rev-vdW-DF2 predicts that gaseous Os(acac)3 (from the crystal with space group P21/c, 4 formula units per primitive cell, hypothetical packing copied from the Ru analogue, an ordered model of a disordered crystal) has a magnitude of the molecular dipole of 0.32 D.

ωB97X-D3(BJ) gives gaseous NbCl2I3 an electric dipole magnitude of 0.01 D.

ωB97M-V without VV10//ωB97X-D3(BJ) predicts that gaseous MnCp(CO)(PF3) (name: carbonyl(cyclopentadienyl)(trifluorophosphine)manganese) (remark: a ground state's spin is unsure) has a permanent dipole moment (PDM) of 2.10 D.

ωB97X-D3(BJ) predicts that gaseous Pt(GeH2CH3)(MeCp)(CH3)2 has an electric dipole magnitude of 2.08 D.

ωB97M-V without VV10//ωB97X-D3(BJ) gives gaseous V(tBu)Cl3 (name: (tert-butyl)trichlorovanadium) a permanent dipole moment (PDM) of 4.68 D.

rev-vdW-DF2 gives gaseous Hg2(S2CNEt2)4 (from the P21/c crystal, 2 f.u. per primitive cell) a magnitude of the molecular dipole of 0.00 D and an average Hg-S bond distance of 2.639 Å.

rev-vdW-DF2 gives gaseous Zr(hmds)2(NMe2)Cl (from the P21/c crystal, 8 f.u. per primitive cell) a magnitude of the molecular dipole of 2.20 D, an average Zr-Cl bond distance of 2.427 Å and an average Zr-N bond distance of 2.065 Å.

ωB97X-D3(BJ) gives gaseous Mo(SiH2Cl)(C6H6)Cl(CO)2 an electric dipole magnitude of 6.72 D.

ωB97X-D3(BJ) predicts that gaseous Si(CH3)(N(CH3)2)(OCH3)2 has an electric dipole magnitude of 0.20 D.

ωB97X-D3(BJ) predicts that gaseous Si(CH3)(N(CH3)2)(NH2)2 has an electric dipole magnitude of 0.31 D.

ωB97X-D3(BJ) gives gaseous PtO(acac)2 (acac: acetylacetonate) an electric dipole magnitude of 6.17 D.

ωB97X-D3(BJ) gives gaseous Ta(NH2)3F2 an electric dipole magnitude of 0.00 D.

ωB97X-D3(BJ) predicts that gaseous RuH(N(SiH3)2)(acac)2(CO) (acac: acetylacetonate) (remark: a species has a lower, rearranged form) has an electric dipole magnitude of 5.85 D.

ωB97X-D3(BJ) predicts that gaseous Zr(OH)4 has an electric dipole magnitude of 0.07 D.

ωB97X-D3(BJ) predicts that gaseous RhO(MeCp) has an electric dipole magnitude of 5.31 D.

rev-vdW-DF2 predicts that gaseous Fe(C13H12O) (C13H12O has SMILES [O-]C(CC[c-]1cccc1)=C1C=CC=C1) (from the P21/c crystal, 4 f.u. per primitive cell) has a magnitude of the molecular dipole of 3.70 D and an average Fe-C bond distance of 2.032 Å.

ωB97X-D3(BJ) predicts that gaseous W(CH3O)2F4 has an electric dipole magnitude of 2.52 D.

ωB97X-D3(BJ) predicts that gaseous Ga(CH3S)F2 has an electric dipole magnitude of 3.05 D.

rev-vdW-DF2 gives gaseous Fe(C16H23Si)2 (C16H23Si has SMILES CC(C)(C)c1c[c-]([Si](C)(C)C)c2ccccc12) (from the crystal with space group P21/c, 4 formula units per primitive cell, an ordered model of a disordered crystal) a magnitude of the molecular dipole of 0.28 D and an average Fe-C bond distance of 2.084 Å.

ωB97X-D3(BJ) predicts that gaseous GeCl2(NH2)2 has an electric dipole magnitude of 1.84 D.

ωB97X-D3(BJ) predicts that gaseous BBr2NHC(CH3)3 has an electric dipole magnitude of 3.54 D.

rev-vdW-DF2 predicts that gaseous Al(C14H23N2O2)(Me)2 (C14H23N2O2 has SMILES CC(C1=NC(C(C)C)CO1)=C1[N-]C(C(C)C)CO1) (of the crystal in space group P212121, Z = 8 (primitive cell)) has a magnitude of the molecular dipole of 0.61 D, an average Al-N bond distance of 1.920 Å and an average Al-C bond distance of 1.982 Å.

ωB97M-V without VV10//ωB97X-D3(BJ) gives gaseous MgCp(OSiMe3) (name: (cyclopentadienyl)(trimethylsiloxo)magnesium) a permanent dipole moment (PDM) of 2.24 D.